First-principles data

formula, functional, minimum Ir-Ir bond length between adsorbate and surface [Å], smallest bond length between C of the adsorbate and Ir of the surface [Å], longest C-C bond length in the adsorbate [Å], d(Ir–C) in the adsorbate [Å], d(Ir–O) in the adsorbate [Å]
IrO(EtCp) adsorbed on Ir(111), rev-vdW-DF2, 2.47, 2.13, 1.53, 2.08, 1.73